When a zinc-for-silicon substitution in β-silicon carbide (3C polytype, charge 0, spin 1, about C3v symmetry, nucleus: C with 4 Si at 1.88 to 1.89 Å, 2.95 Å from the atom with the most spin, mean of 3 alike) is calculated with DFT-HSE06, the smallest-magnitude principal value of the ¹³C hyperfine tensor is 1.37 MHz, the middle principal component of the carbon-13 HFC tensor (ordered by magnitude) is 1.45 MHz, the largest-magnitude principal value of the ¹³C hyperfine tensor is 6.64 MHz and the core-polarization contribution to the ¹³C isotropic hyperfine coupling constant is -1.82 MHz.
We ran DFT-HSE06 on a pair made of substitutional boron and substitutional boron in cubic diamond (carbon) (charge -1, spin 1/2, about D3d symmetry, nucleus: C with 4 C at 1.53 to 1.54 Å, 3.81 Å from the atom with the most spin, mean of 6 alike) and found that its smallest-magnitude principal value of the ¹³C hyperfine tensor is 3.03 MHz, its middle principal component of the carbon-13 HFC tensor (ordered by magnitude) is 3.14 MHz, its largest-magnitude principal value of the ¹³C hyperfine tensor is 5.98 MHz and its core-polarization contribution to the ¹³C isotropic hyperfine coupling constant is -0.68 MHz.